First-principles data

Within r2SCAN+rVV10, a (001)-oriented surface of orthorhombic Cs2Mn3Te4 (cesium manganese telluride) (Ibam) (terminated by half a layer of Cs over 2 Te) is found to have a surface energy of 0.3 J m⁻².
Within r2SCAN, a (001)-oriented surface of monoclinic Ba2Ir3O10 (barium iridium oxide) (C2/m) (terminated by half a layer of O over IrO2) is found to have a surface energy of 0.8 J m⁻².
Within r2SCAN, a (0001)-oriented rhombohedral CN4Zr5 surface (R-3m) (terminated by half a layer of Zr over N, Zr, N and Zr) is found to have a surface energy of 2.9 J m⁻².
A (110)-oriented surface of cubic MgSc2O4 (magnesium scandium oxide) (Fd-3m) (terminated by half a layer of O over half a layer of Sc, half a layer of O and MgScO2) was studied in r2SCAN, where its surface energy equals 1.8 J m⁻².
Within r2SCAN, a (111)-oriented L21 Cu2InMn surface (terminated by half a layer of In over Cu) is found to have a surface energy of 1.5 J m⁻².
a (111)-oriented double perovskite barium magnesium tungstate surface (Fm-3m) (terminated by half a layer of Mg over BaO3) was studied in r2SCAN, where its surface energy equals 1.2 J m⁻².
A (210)-oriented surface of MgO (magnesium monoxide) (terminated by half a layer of MgO over MgO) was studied in r2SCAN, where its surface energy equals 1.9 J m⁻². As measured, MgO (Fm-3m) has a mean surface energy of 1 J/m² (298 K, in vacuum or inert gas).
A (0001)-oriented surface of trigonal NiGa2S4 (nickel thiogallate) (P-3m1) (terminated by S over Ga) was studied in r2SCAN+rVV10, where its surface energy equals 0.1 J m⁻².
Within r2SCAN, a (100)-oriented surface of orthorhombic ZrCoP (zirconium cobalt phosphide) (Pnma) (terminated by Zr over Co) is found to have a surface energy of 2.7 J m⁻².
Within r2SCAN+rVV10, the (001) surface of VMoO5 (P4/n) (ending in O over V and 4 O) is found to have a surface energy of 0.4 J m⁻².
Within r2SCAN, the (111) surface of BaCuO2 (Cmcm) (ending in half a plane of Cu over O) is found to have a surface energy of 0.8 J m⁻².
Within r2SCAN, the (110) surface of Ca3Ir4Si4 (I-43m) (ending in half a plane of Ca over Si) is found to have a surface energy of 1.6 J m⁻².
The (010) surface of P2O5 (Fdd2) (ending in O over P) was studied in r2SCAN, where its surface energy equals 1.1 J m⁻².
Within r2SCAN+rVV10, a (0001)-oriented surface of trigonal Pd3P2S8 (palladium thiophosphate) (P-3m1) (terminated by S over P) is found to have a surface energy of 0.2 J m⁻².
Within r2SCAN, a (010)-oriented surface of orthorhombic TaNb5 intermetallic (Cmmm) (terminated by 2 Nb over TaNb) is found to have a surface energy of 2.4 J m⁻².
Within r2SCAN+rVV10, the (110) surface of Sr2Au2Bi (Cmmm) (ending in Sr over Au) is found to have a surface energy of 1.0 J m⁻².
The (011) surface of TiTa2C3 (Immm) (ending in half a plane of Ti over C) was studied in r2SCAN, where its surface energy equals 3.0 J m⁻².
Within r2SCAN+rVV10, a (10-1)-oriented monoclinic Na2O2·8H2O surface (C2/c) (terminated by 2 H over H) is found to have a surface energy of 0.3 J m⁻².
A (100)-oriented surface of monoclinic La2MgCo intermetallic (C2/m) (terminated by Mg over La) was studied in r2SCAN, where its surface energy equals 0.8 J m⁻².
A (110)-oriented surface of tetragonal Ba4Bi2O (barium bismuth oxide) (I4mm) (terminated by half a layer of Ba over Ba2Bi2O) was studied in r2SCAN+rVV10, where its surface energy equals 0.6 J m⁻².
A (0001)-oriented surface of rhombohedral Cu (copper) (R-3m) (terminated by Cu over Cu) was studied in r2SCAN, where its surface energy equals 1.6 J m⁻². As measured, Cu (Fm-3m) has a mean surface energy of 1.725 J/m² (crystal-vapour).
The (10-10) surface of AlB2-type TiB2 (P6/mmm) (ending in half a plane of Ti over B) was studied in r2SCAN, where its surface energy equals 4.3 J m⁻².
Within r2SCAN, the (14-50) surface of BaGeF6 (R-3) (ending in F (out of BaGeF2) over half a plane of F, half a plane of F, BaGeF (out of BaGeF2) and 2 F) is found to have a surface energy of 0.4 J m⁻².
a (110)-oriented half-Heusler MgPtSb surface (terminated by MgPtSb over MgPtSb) was studied in r2SCAN, where its surface energy equals 1.0 J m⁻².
Within r2SCAN, the (10-1) surface of YSc5N6 (C2/m) (ending in YSc5N6 over YSc5N6) is found to have a surface energy of 1.3 J m⁻².
a (100)-oriented Heusler MnPd2Sn surface (terminated by half a layer of Pd over MnSn) was studied in r2SCAN, where its surface energy equals 1.5 J m⁻².
A (110)-oriented surface of orthorhombic Mg3Fe2O7 (magnesium iron oxide) (Cmc2_1) (terminated by O over Mg and O) was studied in r2SCAN+U, where its surface energy equals 1.4 J m⁻².
Within r2SCAN, a (210)-oriented surface of orthorhombic TiPdGe (titanium palladium germanide) (Pnma) (terminated by Ge over Ti) is found to have a surface energy of 1.6 J m⁻².
A (31-1)-oriented surface of monoclinic Rb2LiVCl6 (rubidium lithium vanadium chloride) (C2/m) (terminated by 2 Cl over Rb2LiVCl2) was studied in r2SCAN+U, where its surface energy equals 0.2 J m⁻².
a (010)-oriented monoclinic ordered SrIn0.5Al1.5 surface (Cm) (terminated by Sr2InAl3 over Sr2InAl3) was studied in r2SCAN, where its surface energy equals 0.9 J m⁻².
Within r2SCAN, the (110) surface of chalcopyrite BeSiN2 (I-42d) (ending in BeSiN2 over BeSiN2) is found to have a surface energy of 2.7 J m⁻².
Within r2SCAN, a (103)-oriented surface of tetragonal YbAu2Si2 (ytterbium gold silicide) (I4/mmm) (terminated by Au over Si) is found to have a surface energy of 0.9 J m⁻².